According to PET-OMat-S (machine-learned potential), Mg3Ag3Zn2 (Immm) has a formation energy of -0.17 eV per atom.
At the DFT (r2SCAN) level, a neutral aluminum interstitial in ordered Sc0.375In0.375Al0.25N (P3m1) (32-site supercell) shows a calculated widest gap near the Fermi level of 0.805 eV and a calculated gap between filled and empty levels of 0.000 eV.